Computed values

* CrHo2O6 (P21/m, monoclinic): r2SCAN volume per atom 13.1 Å^3/atom
* Ac3YSb2 (P-4m2, tetragonal): PBEsol volume per atom 34.3 Å^3/atom
* NiBi6Br (Cm): r2SCAN+rVV10 volume per atom 31.6 Å^3/atom
* VNa3O3Se (R3c, rhombohedral): r2SCAN+rVV10 volume per atom 16.3 Å^3/atom
* InKH3 (Pm-3m, cubic): PBEsol volume per atom 14.7 Å^3/atom
* TaSe2Br2 (C2/m, monoclinic): r2SCAN+rVV10 volume per atom 25.6 Å^3/atom
* Rb2(NO2)(OH)·H2O (Pm): r2SCAN+rVV10 volume per atom 14.3 Å^3/atom
* ordered RbIn0.5Al0.5F3 (Fm-3m, cubic): r2SCAN+rVV10 volume per atom 16.8 Å^3/atom